Si-I, fluorine-carbon pair ($\mathrm{F_{i}}$–$\mathrm{C_{i}}$), charge 0, spin 1/2, about Cs symmetry, nucleus: Si with 1 C at 1.87 Å and 3 Si at 2.32 to 2.47 Å, 1.87 Å from the atom with the most spin
functional: DD-PBE0 on HSE06 geometries
remark: sensitive to the k-mesh
net spin on the atom (in its Voronoi cell): 0.016 electrons

3C-SiC (F-43m), interstitial H, 3C polytype, charge 0, spin 1/2, about Cs symmetry, nucleus: Si with 1 H at 1.66 Å and 3 C at 1.82 Å, with the most spin
functional: r²SCAN on HSE06 geometries
remark: this charge is never the stable one; the cell is far too small for this state
net spin on the atom (in its Voronoi cell): 0.143 electrons

Si$_{2}$N$_{2}$O (#36), titanium dopant on a silicon site, charge -2, spin 1, about C1 symmetry, nucleus: Si with 3 N at 1.64 to 1.75 Å and 1 O at 1.65 Å, 3.13 Å from the atom with the most spin
functional: PBEsol on HSE06 geometries
remark: this charge is never the stable one; the ground state is unsure
net spin on the atom (in its Voronoi cell): 0.022 electrons

HfZrO4 (Pc), vacancy of O next to interstitial H, polar orthorhombic phase, Hf and Zr in alternate (001) planes, charge -2, spin 1/2, on the O site with 1 Hf and 2 Zr at a mean 2.11 Å, about C1 symmetry, nucleus: Hf with 7 O at 2.02 to 2.28 Å, 3.39 Å from the atom with the most spin
functional: HSE06
net spin on the atom (in its Voronoi cell): -0.013 electrons
net d spin on the atom (in its PAW sphere): -0.010 electrons